Computed values

cesium niobium sulfide CsNbS₅ (#14) by r2SCANh => calculated direct band gap 2.23 eV, calculated band gap including spin-orbit coupling 2.20 eV, density 3.39 g/cm3, energy relative to competing phases -2 meV/atom
Zn₄Ge₂O₇(O₃) (#44) by HSE06 => calculated direct band gap 3.63 eV
Ga₄GeSb₂Te (#121) by HSE06 => calculated direct band gap 0.91 eV
zinc beryllium telluride Zn₃BeTe₄ (#121) by HSE06 => calculated direct band gap 2.82 eV